First-principles data

formula & space group & case & method & result \\
\hline
Ni2Zn3Sn2 & P63/mmc & - & rMS-RPBEl & DOS near EF (about ±0.4 eV) 0.274 states/eV per atom \\
Ta4WC2N3 & P3m1 & neutral V_N defect (site 1 of 3), supercell of 40 atoms & HSEsol & DOS near EF (about ±0.4 eV) 0.216 states/eV per atom \\
Pd4CuIn & C2/m & neutral V_Cu defect, supercell of 36 atoms & HSE06 hybrid DFT & DOS near EF (about ±0.4 eV) 0.304 states/eV per atom \\
nickel aluminum oxide (NiAl2O4) & I41/amd & Mn_Ni defect, site fraction 1/4 & r2SCAN meta-GGA & DOS near EF (about ±0.4 eV) 0.468 states/eV per atom; spin polarization near the Fermi level -33.78 %; cell spin magnetic moment 9.049 μ_B; largest local magnetic moment (spin contribution) 4.422 μ_B \\
Nb3S & C2 & N_S defect, site fraction 1/8 & DFT (PBEsol) & DOS near EF (about ±0.4 eV) 0.633 states/eV per atom \\
C14 Laves phase Na2Ba & - & - & vdW-DF3-opt1 & DOS near EF (about ±0.4 eV) 0.858 states/eV per atom \\
CaCu2As2 & Cmme & Ag_Cu defect (5-fold site), site fraction 1/12 & r2SCAN+rVV10 & DOS near EF (about ±0.4 eV) 0.264 states/eV per atom \\
Pd2B & Pnnm & Bi_Pd defect, site fraction 1/16 & DFT (PBEsol) & DOS near EF (about ±0.4 eV) 0.259 states/eV per atom \\